| Formula | Symmetry | Case | Functional | Remark | Result |
|---|---|---|---|---|---|
| Ti + Ga system (two neutral atoms in free space) | - | ΔE = E_pair − ΣE_atom, lowest electronic state identified | scalar-relativistic Hartree-Fock | not checked against measurements | interaction energy (1.2 Å apart) 44.89 eV; interaction energy (1.3 Å apart) 30.47 eV; interaction energy (1.4 Å apart) 21.18 eV; interaction energy (1.5 Å apart) 14.84 eV; interaction energy (1.6 Å apart) 10.28 eV; interaction energy (1.8 Å apart) 4.870 eV |
| alpha-OSn | - | Cl_i, Δμ_i = 0 for all elements, relative to the elemental phases | r²SCAN+rVV10 with HSE06 band edges | an unsure finite-size correction; a lower state may be missing; not converged with the cell's size; not checked against measurements | formation energy with Fermi level in mid gap 0.16 eV; most stable charge with Fermi level in mid gap 1 e |
| fluorinated α-Al2O3(0001), with 10.2 F per nm² | - | reaction Al(PMe3)2* + 3 F* → Al vacancy + AlF3(PMe3)2(g) at a top Al atom (originally bonded to 3 F and 3 O), in a rebuilt form of the surface, 1.37 nm² cell | rev-vdW-DF2//r²SCAN+rVV10 | not checked against measurements; a state may be metastable; the starting site has a lower form; the surface has many rebuilt forms, and lower ones may exist | desorption energy of the etch product 3.97 eV |
| amorphous In-Zn oxide (In:Zn = 1:5) | - | O atom (bonded to 4 Zn; 3.90 Å from the defect) at an O vacancy (charge +2; the missing O was bonded to 4 Zn; nearest metals Zn at 1.7 Å, Zn at 2.1 Å, Zn at 2.9 Å, Zn at 2.9 Å and Zn at 3.0 Å) | LAK on r²SCAN geometries | such values missed their lab check; a learned potential made the glass | quadrupole coupling C_Q of ¹⁷O 1.81 MHz |
| N + Tc system (two neutral atoms in free space) | - | lowest state identified, spin-unrestricted SCF | scalar-relativistic r²SCAN | - | expectation value of S² (0.45 Å apart) 0.00; expectation value of S² (0.5 Å apart) 0.00; expectation value of S² (0.6 Å apart) 0.00; expectation value of S² (0.7 Å apart) 0.00; expectation value of S² (0.8 Å apart) 0.00; expectation value of S² (0.9 Å apart) 0.00 |
| Mo(100) slab, initially bare, with F surface coverage of 10.1 atoms per square nanometre | - | removal of one surface atom as Mo(g), 0.79 nm² surface cell | r²SCAN+rVV10 | not checked against measurements; an upper bound; r2SCAN+rVV10's magnetism here may be an artefact | removal energy (at the easiest site found, with any ligands taken from the surface) 7.46 eV |
| gaseous Ni(NH2)2 | - | name: diamidonickel | ωB97M-V without VV10//ωB97X-D3(BJ) | - | dipole moment 0.00 D |
| Al3V | I4/mmm | Al vacancy, the 2b Al site, D022 structure | PBEsol + dilute-defect thermodynamics | not checked against measurements | effective formation energy at low temperature (stoichiometric crystal) 1.72 eV |